Calculated properties

A neutral Al antisite on the Pd site (Al_Pd) in delta-Al₃Pd₂ (30-atom simulation cell, Pd-rich chemical potentials) was studied in PBEsol, where its formation energy equals 3.3 eV. Within SevenNet-0+D3(BJ) (machine-learned potential), TiSi₆C₇ (R3m) is found to have a shear modulus (Hill average) of 91.97 GPa, a Young's modulus (Hill average) of 241.4 GPa, an elastic constant C11 of 369.2 GPa, an elastic constant C12 of 154.8 GPa, an elastic constant C13 of 116.7 GPa and an elastic constant C33 of 416.8 GPa. A neutral vacant W site (Va_W) in WTa (Pm3̄m) (32-atom supercell) was studied in PBE, where its density of states within about 0.4 eV of the Fermi level equals 0.785 states/eV per atom. A (010) slab of NbTaN₂ (Imm2) (thickness t = 8.6 Å) was studied in LDA, where its surface energy equals 3.7 J/m². Within PBE+D3(BJ), a sheet of Sn₂SSe₃ (P3̄m1) (1 layer thick) is found to have an electron affinity of 5.3 eV. Within PBE, the (100) surface of CsO3Cl (Pmn21) (9.8 Å film) is found to have an ionization potential of 6.3 eV. Sn on the Ge site (Sn_Ge) in GaScGeSiO₇ (P1) (1 out of 4) was studied in LDA (remark: doubtful: it includes the strain energy of another functional's geometry), where its substitution energy equals 0.7 eV. Within PBE+D3(BJ), a sheet of Cu₂STe (P4mm) (N = 4 layers) is found to have a mean distance to the nearest neighbour of 2.373 Å, a height between the outermost atoms of 19.57 Å and a mean spacing of the layers of 5.441 Å. Cd₅S₂Se₂Te (Imm2) was studied in PET-OMAD-S (machine-learned potential), where its formation energy equals -0.5 eV per atom. Nb₂PdS₆ (C2/m) was studied in PBE+D3(BJ), where its lattice constant a equals 11.55 Å, its lattice constant b equals 3.232 Å, its lattice constant c equals 9.799 Å, its density equals 4.846 g/cm³, its mean distance to the nearest neighbour equals 2.398 Å and its β of the conventional cell equals 114.8 °. Within WC, Na4SnS4 (P-421c) is found to have a calculated band gap of 2.0 eV. Measurements on Na4SnS4 (tetragonal, second modification) find a band gap of 3.25 eV. P substituting for Te in a sheet of PtTe2 (12.5% P) was studied in PW91 (remark: doubtful), where its work function equals 4.6 eV.